Simulation summary

Formula & Symmetry & System & Method & Result \\
\hline
Ga₂Pt₉Y & P4/mmm, No. 123 & neutral hydrogen at an interstitial site (Hᵢ), cell size N_atoms = 24 & DFT-HSE06 & DOS within ~0.4 eV of E_F 0.395 states/eV per atom \\
Ta2WCo9 & P4/mmm & neutral Ta vacancy, 48-atom cell & DFT-PBEsol & DOS within ~0.4 eV of E_F 1.151 states/eV per atom; spin polarization near the Fermi level -4.79 %; cell spin magnetic moment 2.366 μ_B; maximum local spin moment 0.328 μ_B \\
ordered SrZn₂Ge₀.₅Si₁.₅ & P-4m2, No. 115 & - & DFT-r2SCAN & DOS within ~0.4 eV of E_F 0.189 states/eV per atom \\
S₈TaW₃ & Imm2, No. 44 & neutral tungsten vacancy defect (Vac_{W}) (site 2 of 2), cell size N_atoms = 24 & DFT-r2SCAN & DOS within ~0.4 eV of E_F 0.213 states/eV per atom \\
Ag₉Mg₂Sr & R-3m, No. 166 & - & DFT-r2SCAN & DOS within ~0.4 eV of E_F 0.315 states/eV per atom \\
Ba2Au4In3Sb & P-4m2 & neutral Ba vacancy, 30-atom cell & vdW-DF-cx & DOS within ~0.4 eV of E_F 0.481 states/eV per atom \\
SrTaIr & P4/nmm & neutral Sr-on-Ta antisite, 24-atom cell & DFT-r2SCAN & DOS within ~0.4 eV of E_F 0.773 states/eV per atom \\
CoSiTi & P-62m, No. 189 & magnesium substituting for titanium (Mg_{Ti}), x_Mg = 11.1% & DFT-HSE06 & DOS within ~0.4 eV of E_F 0.320 states/eV per atom \\